First-principles data

Within r2SCAN meta-GGA, the tungsten molybdenum silicide W2MoSi6 [I4/mmm] is found to have a formation energy from the elements of -0.4 eV per atom.
Within MACE-MPA-0 (machine-learned potential), RuCd2Al [Pm] is found to have a formation energy from the elements of 0.0 eV per atom.
RhCo2 [P-3m1] was studied in DFT (PBE), where its formation energy from the elements equals 0.1 eV per atom.
Within PET-OMat-S (machine-learned potential), intermetallic Ni3Fe [I4/mmm] is found to have a formation energy from the elements of -0.1 eV per atom.
Within rSCAN, the sodium lanthanum hafnium oxide NaLaHf2O6 [Fm-3m] is found to have a formation energy from the elements of -3.5 eV per atom.
the lead zinc sulfide PbZn3S4 [P3m1] was studied in DFT-LDA, where its formation energy from the elements equals -0.7 eV per atom.
intermetallic TiCoCuAl [P4mm] was studied in DFT (PBEsol), where its formation energy from the elements equals -0.4 eV per atom.
LuPb2AsS6 [P4/mmm] was studied in revTPSS (remark: doubtful: it includes the strain energy of another functional's geometry), where its formation energy from the elements equals -0.4 eV per atom.
the zinc hafnium tin oxide Zn4HfSnO8 [P2/m] was studied in DFT (PBEsol), where its formation energy from the elements equals -2.0 eV per atom.
Within r2SCAN meta-GGA, the lead beryllium sulfide PbBeS2 [P3m1] is found to have a formation energy from the elements of -0.7 eV per atom.
Within r2SCAN meta-GGA, cubic perovskite PbZrO3 is found to have a formation energy from the elements of -2.7 eV per atom.
Within DFT (PBEsol), marcasite FeS2 [Pnnm] is found to have a formation energy from the elements of -0.7 eV per atom. Experiment gives FeS2 (Pnnm) a formation enthalpy of -169.5 kJ/mol (marcasite, 298 K).
GeNbCSn [Pmm2] was studied in optB88-vdW, where its formation energy from the elements equals 0.5 eV per atom.
Within optB88-vdW, the hafnium molybdenum sulfide HfMoS4 [Cm] is found to have a formation energy from the elements of -1.3 eV per atom.
Within WC, Fe2Co5Pd3 [P3m1] (remark: doubtful: it includes the strain energy of another functional's geometry) is found to have a formation energy from the elements of 0.1 eV per atom.
ordered Sn0.375Si0.625 [P-43m] was studied in DFT-LDA, where its formation energy from the elements equals 0.1 eV per atom.